Calculated properties

- B2 MnPd in Pm-3m, No. 221, +1.5% biaxial strain in the (001) plane, other dimensions held: GGA-PBEsol average nearest-neighbor distance ⟨d<sub>NN</sub>⟩ 2.668 Å, shortest Mn–neighbor distance in the first coordination shell 2.668 Å, distance from Mn to its farthest first-shell neighbor 2.668 Å
- Na<sub>3</sub>HfF<sub>8</sub> in Cmcm, No. 63: SevenNet-l3i5+D3(BJ) (machine-learned potential) (remark: without LO-TO splitting) maximum zone-center phonon frequency (no LO-TO splitting) 597 cm-1
- ZrRuC in P-62m, No. 189: BLYP electronic DOS in a window of about ±0.2 eV centered on the Fermi energy 0.511 states/eV per atom, Hill shear modulus 101.1 GPa, Young's modulus E in the Hill approximation 262.9 GPa, elastic constant C<sub>11</sub> 344.7 GPa, elastic constant C<sub>12</sub> 151.9 GPa, elastic constant C<sub>13</sub> 156.4 GPa
- LiBaTiH<sub>6</sub> in F-43m, No. 216: PET-OMat-S (machine-learned potential) bulk modulus 31 GPa